DFT results

[DD-r2SCANH] C₂H₂N₆ [#14]: excess of the least direct gap over the band gap by DD-r2SCANH = 0.11 eV
[DD-r2SCANH] praseodymium oxytelluride (Pr₂O₂Te) [#139] (remark: 4f levels left out): excess of the least direct gap over the band gap by DD-r2SCANH = 0.61 eV
[DD-r2SCANH with spin-orbit coupling] Pb2TeO5 [C2/c]: excess of the least direct gap over the band gap by DD-r2SCANH = 0.27 eV
[DD-r2SCANH with spin-orbit coupling] Rb2O2 [Immm]: excess of the least direct gap over the band gap by DD-r2SCANH = 0.08 eV
[DD-r2SCANH] terbium tantalate (TbTaO₄) [#15] (remark: 4f levels left out): excess of the least direct gap over the band gap by DD-r2SCANH = 0.18 eV
[DD-r2SCANH with spin-orbit coupling] TlSrAsO₄ [#19]: excess of the least direct gap over the band gap by DD-r2SCANH = 0.12 eV
[DD-r2SCANH with spin-orbit coupling] CaZnSi₃O₈ [#2]: excess of the least direct gap over the band gap by DD-r2SCANH = 0.00 eV
[DD-r2SCANH] KVO3 [Pbcm]: excess of the least direct gap over the band gap by DD-r2SCANH = 0.00 eV